Calculated properties

Mg3Zn5S8 (P3m1), neutral Zn vacancy (site 3 of 5), 48-atom cell, from the pure elements by HSE06 hybrid DFT (remark: doubtful: it includes the strain energy of another functional's geometry) → defect formation energy 5.73 eV
SrCaRu2Ge2 (P4mm, No. 99), neutral calcium vacancy, vs. pure elements, 24 atoms/cell by GGA-PBEsol → defect formation energy 2.50 eV
Ba3Nb4O12 (Im-3m, No. 229), neutral barium vacancy, vs. pure elements, 38 atoms/cell by SOGGA (remark: doubtful: it includes the strain energy of another functional's geometry) → defect formation energy 4.49 eV
Pt3Au (Pmmm, No. 47), neutral platinum vacancy (next to 2 Au and 10 Pt), platinum-rich, 32 atoms/cell by SevenNet-l3i5 (machine-learned potential) → defect formation energy 0.74 eV